First-principles data

amorphous SiO2 surface with an F coverage of 4.1 nm⁻², ligand transfer F* + Hacac → acac* + HF, which hands acac to a top Si atom (originally bonded to 3 O and 1 F), A = 1.45 nm² per surface cell by r2SCAN+rVV10 (remark: this method missed its lab check on barriers; a higher saddle may lie on the way; one patch of a glass that a learned potential made) -> E(TS) − E(adsorbed state) 1.06 eV, TS energy relative to separated reactants 0.37 eV, backward barrier from the adsorbed product state 0.17 eV, effective activation energy E_a,eff (largest uphill climb from any state to a later one, desorption included) 1.16 eV
2×1-reconstructed Si(100) with both atoms of each dimer terminated by one Cl apiece, reaction Cl* + Si2H6 → SiH3* + SiH3Cl, slab cell with a surface area of 1.18 nm² by ωB97M-V//r2SCAN+rVV10 (remark: r2SCAN+rVV10 missed its lab check on barriers; a higher saddle may lie on the way; a lower, reacted state exists; the saddle covers only part of the step) -> surface reaction barrier starting from the adsorbed state 2.38 eV